Q: What does revTPSS give for MgSe [R3m, #160] (+3% [1-100] uniaxial strain)?
A: The V/N is 26.8 Å³ per atom.